Computed values

SevenNet-0 (machine-learned potential) gives Al2GaAs3 (space group P3m1) an average volume per atom of 24 Å³ per atom.